[HSE06 hybrid DFT] InO4V-V (0 0 1) surface, film 4.9 angstroms in thickness: EA = 4.84 eV
[GGA-PBEsol] strontium magnesium iodide SrMg2I6, ultrathin sheet: EA = 2.92 eV
[r²SCAN+D3(BJ)] calcium tin oxide CaSn2O3 (Pnma), ultrathin sheet, thickness of 2 layers: EA = 3.04 eV
[MS2] barium magnesium iron hydride BaMg2FeH8 (P-3m1), (10-10) surface plane, film 11.7 angstroms in thickness: EA = 1.90 eV
[r2SCAN meta-GGA] Ge2Sc2Te5 (0 1 0) surface (Cm), film 11.7 angstroms in thickness: EA = 3.77 eV
[TASK] sodium lanthanum selenide NaLaSe2 (R-3m), (10-10) surface plane, film 12.5 angstroms in thickness: EA = 1.75 eV
[GGA-PBEsol] sodium actinium telluride NaAcTe2, slab model of the (11-20) surface, roughly 9 Å in thickness, corresponding to a {110} face of the cubic parent: EA = 2.86 eV
[HSE06 hybrid DFT] magnesium beryllium zinc sulfide MgBe2Zn2S5 (R3m), (11-20) surface plane, film 3.7 angstroms in thickness: EA = 2.79 eV
[r2SCAN meta-GGA] barium calcium fluoride Ba2CaF6 (Immm), (0 1 0) surface plane, film 11.9 angstroms in thickness: EA = 2.73 eV
[GGA-PBEsol] cubic GeMg2 (1 1 1) surface, film 7.4 angstroms in thickness: EA = 2.75 eV
[r2SCAN meta-GGA] CuBiS2 (R-3m), (11-20) surface, 6.3 Å film: EA = 4.50 eV
[r²SCAN+rVV10] In3AlN2As2 (Cm), (010) surface, 7.3 Å film: EA = 4.55 eV
[GGA-PBEsol] CaYCuTe3 (P21/m), (010) surface, 8.4 Å film: EA = 3.56 eV
[r²SCAN+D3(BJ)] potassium indium selenide KInSe (Cmcm), (1 1 0) surface plane, film 11.8 angstroms in thickness: EA = 3.70 eV
[optB88-vdW] ordered AuBr0.5I0.5 (P4_2cm), ultrathin sheet, 1L nanosheet (remark: doubtful): EA = 3.35 eV
[HSE06 hybrid DFT] magnesium nickel oxide Mg4NiO5 (C2/m), (1 0 0) surface plane, film 12.8 angstroms in thickness: EA = 3.62 eV